Cu3Bi2 [P-3m1], sheet, 2 layers by PBEsol+D3 (remark: doubtful) → density of states within about 0.2 eV of the Fermi level 0.393 states/eV per atom
Bi4SeTe5 [P2/m], sheet, 1 layer by HSE → ionization energy 5.72 eV
MnCoPdNi [Pmm2], (110) surface, 8.5 Å film by BLYP → work function 4.19 eV
CdZnTeSe [R3m, rhombohedral] by Stillinger-Weber (force field) → volume 28.1 Å³/atom
Hf4C3N [Pm-3m, cubic], neutral O in an interstitial position (O_i), vs. pure elements, 32 atoms/cell by SCAN (remark: doubtful: it includes the strain energy of another functional's geometry) → defect formation energy 0.18 eV
LaCoAl4 [Pmma, orthorhombic] by LDA → theoretical band gap 0.00 eV
SnIn (010) surface [C2/m, monoclinic], d_slab = 6.7 Å by PET-OMAD-S (machine-learned potential) → surface energy 0.41 J/m2
Zn2PI, neutral I vacancy (V_I) in a sheet, vs. pure elements, 36 atoms/cell by PBE+D3 (remark: doubtful: it includes the strain energy of another functional's geometry) → defect formation energy 2.60 eV
MoGeSi [I4mm], (110) surface, 11.5 Å film by PBE+D2 → work function 4.18 eV
MnBi2Te4, freestanding sheet by LAK → electron affinity 3.83 eV
TiTaCoAl3 (010) surface [Amm2, orthorhombic], d_slab = 7.5 Å by GGA-PBEsol → surface energy 1.96 J/m2
Zr2GeSiO8 [I-4, tetragonal] by HSE06@PBE → theoretical band gap 6.03 eV
Sn2SSe [R-3m], neutral Sn vacancy, 28-atom cell by GGA-PBEsol → theoretical gap between filled and empty levels 0.000 eV
ordered Ga0.5Al0.5Sb (11-20) surface [R3m, rhombohedral], d_slab = 4.3 Å by PBE+D3(BJ) → ionization energy 4.94 eV
FePtSi4 [R-3m], (11-20) surface, 3.8 Å film by GGA-PBEsol (remark: doubtful) → surface energy 1.62 J/m2
AlN (aluminium nitride) by GGA-PBE → theoretical smallest direct gap 4.299 eV; vs experiment: band gap = 6.2 eV (wurtzite, 298 K)